Simulation summary

Q: What does r²SCAN give for the (10-10) surface of CePt2B (P6222) (ending in half a plane of Pt over CeB and, on the other side, ending in half a plane of Pt over Pt)?
A: The surface energy γ̄ (mean of top and bottom surfaces) is 1.49 J m⁻² and the average isotropic surface stress (positive = tensile) is 1.1 N/m.

Q: What does r²SCAN give for the (001) surface of Y3Ag4Sn4 (Immm) (ending in half a plane of Y over 2 Ag and, on the other side, ending in half a plane of Y over YSn2)?
A: The surface energy γ̄ (mean of top and bottom surfaces) is 1.13 J m⁻² and the average isotropic surface stress (positive = tensile) is 0.6 N/m.

Q: What does r²SCAN give for the (001) surface plane of orthorhombic Ca<sub>3</sub>Ag<sub>4</sub>Ge<sub>4</sub> (Immm, #71) (half a plane of Ca termination above 2 Ag and, on the other side, half a plane of Ca termination above CaGe<sub>2</sub>)?
A: The surface energy γ̄ (mean of top and bottom surfaces) is 0.92 J m⁻² and the average isotropic surface stress (positive = tensile) is 0.5 N/m.

Q: What does r²SCAN give for the (110) surface plane of cubic ZrNi<sub>4</sub>Ag (F-43m, #216) (2 Ni termination above ZrNi<sub>2</sub>Ag and, on the other side, ZrNi<sub>2</sub>Ag termination above 2 Ni)?
A: The surface energy γ̄ (mean of top and bottom surfaces) is 2.37 J m⁻² and the average isotropic surface stress (positive = tensile) is 1.6 N/m.